DFT results

Compound	Theory	Remark	ΔE_seg (reference: same defect in bulk Al3Sc, negative = segregation favored) [eV]
diffusion of the pair of substitutional Mg and a vacancy on Al sites along the Σ3 (112)[1-10] symmetric tilt grain boundary in L12 Al3Sc	r²SCAN	not checked against measurements	-0.60